Computed values

β-Si$_{3}$N$_{4}$(0001) terminated with 6.0 NH$_{2}$ and 6.0 NH groups per nm², reaction N-H* + SiMe3(OMe) → N-SiMe3* + MeOH (first ligand exchange), 1.50 nm² surface cell
functional: r²SCAN+rVV10
d_Si-N (new bond, final state): 1.72 Å